We ran WC on AgBiF4 (space group I41/amd) (remark: doubtful) and found that its hole eff. mass (directional harmonic avg.) is 6.464 m0.